Computed values

single V atom on free-standing ML h-BN with an N-rich 5-7 tilt grain boundary (N-N bonds, misorientation 21.8°) (as adsorbed, bottom-side approach) was studied in r²SCAN+rVV10, where its Bader charge of V equals 0.27 e, its Hirshfeld moment of V equals 4.42 μB, its net spin moment equals 5 μB, its shortest V-N distance equals 2.22 Å and its shortest V-B distance equals 2.44 Å.